DFT results

## tilasite (AsCaFMgO4), (100)-oriented surface
r2SCAN+rVV10 results
ionization potential: 7.31 eV

## β-Ca2SiO4 in P21/c, (100) surface
r2SCAN results
ionization potential: 6.10 eV

## (11-1) NiO4W surface in P21/c, no. 14
r2SCAN+U+rVV10 results
ionization potential: 7.53 eV

## (10-2) LiH5C3O4 surface in P21/c, no. 14
r2SCAN+rVV10 results
ionization potential: 6.01 eV

## (010) orthorhombic Ba2In2O5 surface
r2SCAN results
ionization potential: 5.42 eV

## (100) BaC2N2S2 surface in C2/c, no. 15
r2SCAN results
ionization potential: 6.54 eV

## (21-1) Lu2O6U surface in P2/c, no. 13
r2SCAN results
ionization potential: 6.43 eV

## (023) LiNb2O5 surface in Cmcm, no. 63
r2SCAN results
ionization potential: 3.36 eV

## (001) SmTe6Tl9 surface in I4/m, no. 87
r2SCAN+rVV10 results
remark: 4f levels left out
ionization potential: 4.54 eV

## (001) HKS surface in P21/m, no. 11
r2SCAN+rVV10 results
ionization potential: 4.83 eV

## (100) La2O4SeSi surface in Pbcm, no. 57
r2SCAN results
ionization potential: 5.72 eV

## (111) cubic F2Sr surface in Fm-3m, no. 225
r2SCAN results
ionization potential: 8.10 eV
expt.: F2Sr (Fm-3m): ionisation energy = 10.96 eV (printed as work function, counted from valence band top)

## (001) Ag2S4SnZn surface in I-42m, no. 121
r2SCAN results
ionization potential: 5.29 eV

## (011) BaIn2Te4 surface in Cccm, no. 66
r2SCAN+rVV10 results
ionization potential: 5.75 eV

## (010) AgGaMgTe3 surface in Cm, no. 8
r2SCAN+rVV10 results
ionization potential: 5.40 eV

## (011) BaS3Te surface in Pnma, no. 62
r2SCAN results
ionization potential: 5.07 eV